orthorhombic perovskite NbO3Rb by PBEsol → calculated band gap 2.14 eV
O3PbTe [P21/m], under uniaxial strain of +2% in the [010] direction, other dimensions fixed by r2SCAN → calculated band gap 2.84 eV
2H-AlCuO2 [P63/mmc] by GW (G₀W₀@PBEsol) → calculated band gap 3.17 eV
AgCoGa [P3m1], ferromagnetic (0001) sheets with alternating magnetization by vdW-DF-cx → calculated band gap 0.00 eV
Mo2S5Se3W2, sheet, +1.2% in-plane uniaxial strain perpendicular to the shortest lattice vector by PBEsol → calculated band gap 1.70 eV
h-BN, [1-100] axis strained uniaxially by -0.8% by GW (G₀W₀@PBE) → calculated band gap 5.11 eV [measured: unstrained BN (hexagonal, P63/mmc): band gap 5.9 eV (direct)]
FePt3 [Cmmm], +1.5% equibiaxial strain in (001) by PBEsol → calculated band gap 0.00 eV
BrIRb2 [P4/mmm] by r2SCAN → calculated band gap 4.57 eV
N2PbSi [P3m1], +1% biaxial strain parallel to (0001), zero out-of-plane strain by HSE06@PBE → calculated band gap 1.46 eV
Ge2In2O5 [P-3m1] by GW (G₀W₀@PBE) → calculated band gap 0.58 eV
HfO2 [P42/nmc] by HSE06 → calculated band gap 6.33 eV [measured: HfO2 (monoclinic, P21/c): band gap 5.7 eV]
Co7Si4 [P-6m2], FM ordering by PBE → calculated band gap 0.00 eV